Computed values

r²SCAN with the coupling to phonons gives TaNbC [P3m1, No. 156] a r2SCAN Sommerfeld coefficient of 1.93 mJ/(mol K²).